We ran DFT (r2SCAN) on a substitutional vanadium impurity at the W site in monoclinic WP₂ (tungsten diphosphide) (C2/m, #12) (with 8.33% vanadium) and found that its a-axis length is 8.484 angstrom, its unit-cell parameter b is 3.186 angstrom, its length of lattice vector c is 7.435 angstrom, its doped-site bond distance d_avg, averaged over the 11 nearest neighbours is 2.654 angstrom and its change in cell volume per atom is -0.539 %.

We ran optPBE-vdW on hexagonal In1 Zr3 (P6₃/mmc, #194) (remark: doubtful: the average over energy may be far from the value at the Fermi level itself, and can even change the other way) and found that its average DOS within approximately ±0.4 eV of the Fermi level is 0.983 states/eV per atom.

When a substitutional In impurity at the Si site in monoclinic Gd₂Si₂O₇ (gadolinium disilicate) (C2/m, #12) (1 in every 6 substituted) is calculated with DFT (r2SCAN), the net μ_spin per cell is 41 Bohr magnetons and the largest local spin magnetic moment μ_spin is 6.907 Bohr magnetons.

When the (0001) surface of CmCl3 (P63/m) (6.2 Å film) is calculated with DFT (r2SCAN), the net magnetic moment μ is 1.8 Bohr magnetons per atom.

We ran HSEsol on a (112̄0) slab of hexagonal Ag3 Cu1 (P6̄m2, #187) (slab thickness = 7.0 Å) (remark: doubtful: it includes the strain energy of another functional's geometry) and found that its E_surf is 1.1 J/m2.

When a (112̄0) slab of rhombohedral Sc2 Y3 (R3̄m, #166) (slab thickness = 5.1 Å) is calculated with DFT (r2SCAN), the E_surf is 1.2 J/m2.

We ran DFT-PBEsol on Ti4MoC5 (R-3m) and found that its average DOS within approximately ±0.4 eV of the Fermi level is 0.272 states/eV per atom.

When half-Heusler VCoGe is calculated with DFT-PBEsol, the a-axis length is 5.446 angstrom, the density is 7.503 g cm⁻³, the nearest-neighbor distance averaged over all atoms is 2.358 angstrom and the average distance between Ge and its 4 nearest neighbours is 2.358 angstrom.

When monoclinic Cd4 S6 Se1 Zn3 (C2, #5) (short dopant–dopant distance) is calculated with PET-MAD-S 1.6+D3(BJ) (machine-learned potential), the energy change ΔE on forming the pair from isolated defects is -0.011 eV.

We ran DFT (LDA) on a neutral Se-on-S antisite defect (site 1 of 2) in monoclinic ordered CdS₀.₄Se₀.₂Te₀.₄ (Cm, #8) (30-atom simulation cell, with respect to the elemental phases) (remark: doubtful: it includes the strain energy of another functional's geometry) and found that its defect formation enthalpy ΔH_f is 0.1 eV.

When a substitutional Ga impurity at the Ti site in pyrochlore lutetium dititanate (Fd3̄m, #227) (1 in every 8 substituted) is calculated with DD-PBE0, the computed energy separation between the highest filled and lowest empty states is 0.000 eV, the net μ_spin per cell is 1 Bohr magnetons and the largest local spin magnetic moment μ_spin is 0.090 Bohr magnetons.

When a (001) slab of monoclinic Co2 Mn3 (C2/c, #15) (slab thickness = 11.7 Å) is calculated with DFT-PBEsol (remark: doubtful), the nearest-neighbor distance averaged over all atoms is 2.326 angstrom, the film thickness measured between the outermost atomic centers is 10.92 angstrom and the closest atom–atom distance is 2.196 angstrom.